* aluminum nitride, complex formed by Mg incorporated on the Al sublattice and Mg incorporated on the Al sublattice (Mg_Al–Mg_Al), charge +1, spin 3/2, about C1 symmetry, nucleus: Al with 4 N at 1.87 to 1.90 Å, 3.75 Å from the atom with the most spin: hybrid DFT (HSE06) (remark: the isotropic part lacks core polarization) a_iso(²⁷Al) -9.73 MHz, b(²⁷Al) = (A_∥ − A_iso)/2 0.41 MHz
* β-Ga2O3 in C2/m, Al on Ga's site next to interstitial Li, charge +1, on the Ga site with 6 O at 1.94 to 2.07 Å: DFT (r2SCAN) (remark: such values missed their lab check) initial-state chemical shift of the oxygen 1s binding energy for one atom 1.0 Å from the centre of the defect, referenced to the perfect lattice 0.45 eV, initial-state chemical shift of the oxygen 1s binding energy for one atom 2.0 Å from the centre of the defect, referenced to the perfect lattice 0.25 eV, initial-state chemical shift of the oxygen 1s binding energy for one atom 2.3 Å from the centre of the defect, referenced to the perfect lattice 0.14 eV, initial-state chemical shift of the oxygen 1s binding energy for one atom 2.5 Å from the centre of the defect, referenced to the perfect lattice 0.52 eV, initial-state chemical shift of the oxygen 1s binding energy for one atom 2.6 Å from the centre of the defect, referenced to the perfect lattice 0.29 eV, initial-state chemical shift of the oxygen 1s binding energy for one atom 2.9 Å from the centre of the defect, referenced to the perfect lattice 0.11 eV